Calculated properties

With r2SCAN+rVV10, we obtain for LaLuO3 (perovskite) ((110)-oriented film under -2% biaxial strain, Pnma phase, pseudocubic axes with a ≤ b) (remark: this method missed its lab check; r2SCAN+rVV10 missed a lab check of how strain shifts anatase's soft mode) a polar soft-mode frequency ωSM along a of 137 cm^-1, a frequency of the b-polarised soft phonon of 137 cm^-1, a soft phonon frequency for polarization along c of 94 cm^-1, a soft-mode fraction of the ionic dielectric tensor component ε_ion,aa of 0.16, a soft-mode fraction of the ionic dielectric constant along b of 0.16 and a relative contribution of the soft mode to the lattice dielectric constant along c of 0.21.